- (010) intermetallic ScAu$_5$ surface (space group C2/m), slab thickness = 4.1 Å: DFT (r2SCAN) (remark: doubtful: it includes the strain energy of another functional's geometry) surface energy per unit area 1.2 J/m^2
- (010) ordered Mg$_{0.5}$Zn$_{0.5}$S surface (space group Pnma), slab thickness = 9.1 Å: HISS (remark: doubtful: it includes the strain energy of another functional's geometry) surface energy per unit area 0.7 J/m^2